DFT results

A C atom (in C2H5; bonded to 3 H and C) of reacted RuCpEt(CO)2 (split into C7H5O2Ru (on Ru) and C2H5 (on Ru)) on 0.25 ML O(hcp)/Ru(0001)-(2×2) (at a coverage of 0.99/nm²) was studied in r2SCAN on r2SCAN+rVV10 geometries (remark: other products may be lower), where its Bader charge of C (ground state) equals -0.02 e, its Bader charge of C (with the core hole, counting its charge) equals -1.10 e and its adsorbate's gain of Bader electrons with the core hole (which overstates the charge transfer) equals 0.64.

Within a collision-limit estimate on ωB97M-V//PBE0-D3(BJ), the gas-phase reaction YCp2F → YCp2 + F (remark: not checked against measurements) is found to have a log10 of an upper bound on the high-pressure rate constant in s⁻¹ (200 °C) of -57.1, a log10 of an upper bound on the high-pressure rate constant in s⁻¹ (300 °C) of -44.3 and a log10 of an upper bound on the high-pressure rate constant in s⁻¹ (400 °C) of -35.2.